Simulation summary

compound  case  functional  remark  classical capture barrier from the configuration-coordinate curves (electron capture at charge -2) [eV]  Marcus capture barrier (electron capture at charge -2) [eV]
4H-SiC  (v_Si–H_i) defect complex, at the k site of Si, total magnetic moment 1 μ_B for q = -2 and 0 μ_B for q = -3  HSE06  the carrier changes its orbital on the way; such barriers missed their lab check, and real ones can be far lower  0.01  0.02